Crystal	Symmetry	Case	Method	Result
Ag3P11	Cm	under biaxial strain of -1.5% in the (001) plane	mTASK	mh* (harmonic average over directions) 0.338 m0
wolframite InTaO4	P2/c	+1% biaxial strain in the (001) plane	CAM-B3LYP	theoretical minimum direct band gap 8.635 eV
NiZnCl6	R-3	-	SevenNet-0 (machine-learned potential)	cell volume per atom 21.5 Å3/atom
ordered Fe5Sn0.5Si0.5	C2/m	-	r2SCAN	cell volume per atom 12.3 Å3/atom